According to LDA, a neutral N vacancy (site 1 of 3) in Ti7CN6 (C2/m) (42-atom cell, from the pure elements) (remark: doubtful: it includes the strain energy of another functional's geometry) has a formation energy of 3.47 eV.
At the optB88-vdW level, a (001) film of Sc3Ga2N5 (about 8 Å thick ({110} on the underlying cubic axes), with P for the outermost N) shows a near-Fermi-level density of states (DOS, window half-width ≈ 0.2 eV) of 0.238 states/eV per atom.
According to MS0, a La-for-Ta substitution in alpha-tantalum hemicarbide (1 in every 18 substituted) (remark: doubtful: it includes the strain energy of another functional's geometry) has an energy of substitution of 4.46 eV.
According to SCAN+rVV10, a (100)-oriented surface of Ca2MgPd2 (Immm) (film thickness 10.8 Å) has a calculated VBM–CBM gap of 0.00 eV.
At the PBEsol+D3(BJ) level, K2Sn3Te5 (C2/m) (remark: doubtful: it includes the strain energy of another functional's geometry) shows an E_form of -0.47 eV atom⁻¹.
According to PBEsol, a (110)-oriented surface of NbO-type tungsten mononitride (film thickness 12.5 Å) has a work function of 3.76 eV. When WN (phase not stated) is measured, the work function is 5 eV (capacitor top electrode material).
At the sX-LDA level, Al5PAsSb3 (Imm2) shows a calculated VBM–CBM gap of 1.26 eV.
At the r2SCAN-L level, a neutral C interstitial defect in ZnIr2Sn2 (P-3m1) (supercell size: 30 atoms) shows a near-Fermi-level density of states (DOS, window half-width ≈ 0.4 eV) of 0.305 states/eV per atom.
According to SCAN+rVV10, a (001)-oriented surface of Hf4TaN4 (I4/m) (film thickness 6.8 Å) has a near-Fermi-level density of states (DOS, window half-width ≈ 0.2 eV) of 0.421 states/eV per atom.
According to OFR2, Sr2CaTaO6 (C2/m) has a calculated VBM–CBM gap of 0.00 eV.
At the r2SCAN level, the (101) surface of RhCu4Al5 (P4/m) (10.9 Å film) shows an average nearest-neighbor distance of 2.480 angstrom, a film thickness (nucleus to nucleus) of 10.08 angstrom and a shortest interatomic distance d_min of 2.410 angstrom.
According to r2SCAN, a C-for-Si substitution in nickel monosilicide (Pmmn) (1 in every 16 substituted) has a near-Fermi-level density of states (DOS, window half-width ≈ 0.4 eV) of 0.266 states/eV per atom.